First-principles data

* monoclinic Zr2TaNbO8F2 in #3: HSE06 average nearest-neighbor distance around Nb (CN = 5) 1.932 Å, average nearest-neighbor distance around Ta (CN = 5) 1.939 Å